Simulation summary

1. ordered Sn0.25Si0.75 [P-4m2], Ga_Sn (site 2 of 2), substituted fraction x = 1/6: r2SCAN substitution energy -0.16 eV
2. ordered In0.25Ga0.75P0.25Sb0.75 [R3m], Sn_Ga, substituted fraction x = 1/12: HSE06 substitution energy 1.19 eV
3. SnHg3Se4 [I-42m], In substituting for Hg (site 2 of 2), 1 in 12: r2SCAN substitution energy -0.45 eV
4. Ti2MoCo [P4/mmm], Mn_Co, substituted fraction x = 1/8: r2SCAN substitution energy 0.36 eV
5. AgZnBi [C2/m], Sb_Zn, substituted fraction x = 1/8: r2SCAN+SOC (remark: doubtful: it includes the strain energy of another functional's geometry) substitution energy 0.59 eV
6. La2MnIr3Si4 [C222], Ge_Si (site 3 of 3), substituted fraction x = 1/12: HSE06 (remark: doubtful) substitution energy 0.21 eV
7. Ca2MgSe3 [Immm], As_Se (site 2 of 2), substituted fraction x = 1/15: HSE06 (remark: doubtful: it includes the strain energy of another functional's geometry) substitution energy 2.95 eV
8. Y2IrPt3Al4 [P-4m2], Ta substituting for Y, 1 in 8: PET-OMat-S (machine-learned potential) substitution energy 3.10 eV
9. HfMoSb4 [Cm], Bi_Sb (next to 3 Hf and 2 Mo), substituted fraction x = 1/32: BEEF-vdW (remark: doubtful: it includes the strain energy of another functional's geometry) substitution energy 0.60 eV
10. Co4PtNiAl2 [C2/m], Zn_Al, substituted fraction x = 1/8: PBEsol substitution energy 1.06 eV
11. Ga3AlN3P [Pm], O_N (site 1 of 3), substituted fraction x = 1/12: OFR2 (remark: doubtful: it includes the strain energy of another functional's geometry) substitution energy -0.88 eV
12. InSiTe3 [P-31m], Li_In, substituted fraction x = 1/6: rev-vdW-DF2 (remark: doubtful) substitution energy -0.01 eV
13. Mn2B [I4/mcm], P_B, substituted fraction x = 1/8: PET-MAD-S 1.6 (machine-learned potential) substitution energy 0.52 eV
14. Cr6AlP [Pm-3], Cl_P, substituted fraction x = 1/4: MS-PBEl substitution energy 5.52 eV
15. TaV2SnS8 [P2/m], In_V (site 2 of 2), substituted fraction x = 1/4: MACE-MPA-0 (machine-learned potential) (remark: doubtful: it includes the strain energy of another functional's geometry) substitution energy 1.35 eV
16. β-Bi2Ti4O11, In_Ti (site 2 of 2), substituted fraction x = 1/8: PBEsol substitution energy 6.78 eV